manganese sulfide (MnS) [P6_3/mmc] / DFT (r2SCAN) (remark: not the ground state) / highest spin magnetic moment among all atomic sites: 4.486 μB; vs experimental value: MnS (α, Fm-3m): ordered moment = 5 μB (for Mn, 4.2 K)
cubic perovskite SrCrO3 [Pm-3m] / optB88-vdW / highest spin magnetic moment among all atomic sites: 1.477 μB; vs experimental value: SrCrO3 (tetragonal perovskite, P4/mmm): ordered moment = 0.8 μB (for Cr, minority tetragonal phase)